Calculated properties

crystal & symmetry & system & theory & remark & ΔH$_{f}$ [eV atom⁻¹] \\
\hline
Au$_{2}$Ag$_{2}$SnSb & R3m, rhombohedral & - & SG4 & - & 0.0 \\
Zn$_{2}$InNO$_{2}$ & Cmc2$_{1}$, orthorhombic & - & hybrid DFT (HSE06) & - & -1.0 \\
Cd3HgSeS2Te & Cm & - & DFT (PBEsol) & - & -0.4 \\
NbNiAl$_{2}$ & Pmmn, orthorhombic & - & r2SCAN+rVV10 & doubtful: it includes the strain energy of another functional's geometry & -0.4 \\
MgCdSnSeS$_{2}$ & Cm, monoclinic & - & AM05 & doubtful: it includes the strain energy of another functional's geometry & -0.7 \\
Sr3VBiO8 & R3m & - & DFT (r2SCAN) & - & -2.5 \\
Zr$_{2}$MoC$_{2}$N & P$\bar{3}$m1, trigonal & - & DFT (PBEsol) & - & -1.0 \\
ZrZn$_{2}$Ge & I4/mmm, tetragonal & - & hybrid DFT (HSE06) & doubtful: it includes the strain energy of another functional's geometry & -0.3 \\
ordered Cd$_{0.75}$Zn$_{0.25}$S$_{0.5}$Te$_{0.5}$ & P3m1, trigonal & - & DFT (PBEsol) & - & -0.5 \\
ZrMoCo$_{4}$ & F$\bar{4}$3m, cubic & - & optB88-vdW & - & -0.1 \\
SiZr2TiO8 & Cmm2 & - & hybrid DFT (HSE06) & - & -3.2 \\
K$_{2}$OsO$_{2}$BrCl$_{3}$ & Fmm2, orthorhombic & - & r2SCAN+D3(BJ)-ATM & - & -1.5 \\
rhombohedral RuLaSr2O6 & R-3 & - & hybrid DFT (HSE06) & not the ground state & -2.4 \\
Pt3B2 & R-3c & - & vdW-DF-C09 & - & -0.2 \\
AlB$_{4}$N$_{5}$ & I$\bar{4}$, tetragonal & - & rev-vdW-DF2 & doubtful: it includes the strain energy of another functional's geometry & -1.2 \\
Ta2WReP4 & P-6m2 & - & hybrid DFT (HSE06) & doubtful: it includes the strain energy of another functional's geometry & -0.7 \\
CuSc$_{2}$CrO$_{6}$ & C2/m, monoclinic & - & DFT (PBEsol) & doubtful & -2.4 \\
ordered Ti$_{2}$In$_{0.5}$Al$_{0.5}$ & P$\bar{6}$m2, hexagonal & - & hybrid DFT (HSE06) & doubtful: it includes the strain energy of another functional's geometry & -0.2 \\
HgGa$_{4}$As$_{4}$S & R3m, rhombohedral & - & DFT (r2SCAN) & - & -0.4 \\
PbBe$_{2}$ZnSe$_{4}$ & Pm, monoclinic & - & DFT (PBEsol) & - & -0.5 \\
TaAu & P4/nmm, tetragonal & (2,2) superlattice & MACE-MPA-0 (machine-learned potential) & - & -0.1 \\
ordered Ta$_{0.5}$Nb$_{0.5}$TiC & P3m1, trigonal & - & hybrid DFT (HSE06) & doubtful: it includes the strain energy of another functional's geometry & -0.7 \\
Sc$_{2}$AsS & R$\bar{3}$m, rhombohedral & - & DFT (r2SCAN) & - & -1.9 \\
Pb$_{4}$AsSbBr$_{2}$ & P2/m, monoclinic & - & DFT (PBEsol) & - & -0.4 \\
MgY$_{2}$Ag & P4/mmm, tetragonal & - & DFT (LDA) & - & -0.2 \\
ScAlSn & I4/mmm & - & SG4 & - & -0.5 \\
Ti$_{3}$Pd & I4/mmm, tetragonal & - & TPSS & - & -0.2 \\
Ca2SnP2 & Cmc21 & - & PBEsol+SOC & doubtful: it includes the strain energy of another functional's geometry & -0.8 \\
Pd$_{5}$SnGe & P4/mmm, tetragonal & - & DFT (LDA) & doubtful: it includes the strain energy of another functional's geometry & -0.5 \\
Sr$_{4}$CaCdO$_{6}$ & C2/m, monoclinic & - & DFT (LDA) & - & -3.1 \\
Li$_{2}$TiF$_{6}$ & Fm$\bar{3}$m, cubic & - & DFT (r2SCAN) & - & -3.2 \\
trigonal ReVS3Te & P3m1 & - & HSE06+D3(BJ) & - & -0.6 \\